DFT results

FeRu (space group P4/mmm, #123), (110) face, thickness t = 3.6 Å by RPBE (remark: doubtful) → work function 4.6 eV
scheelite calcium tungsten oxide, (001) face, thickness t = 11.5 Å by PET-OMat-S (machine-learned potential) → surface energy 0.4 J/m²
TaC (space group P63mc) by LAK → density of states within about 0.4 eV of the Fermi level 0.329 states/eV per atom
MnNi2, (110) film, about 8 Å thick, with Fe for the outermost Ni by PBE → mean distance to the nearest neighbour 2.450 Å, height between the outermost atoms 5.896 Å, distance from a replaced site to the nearest atom of the rest of the film 2.430 Å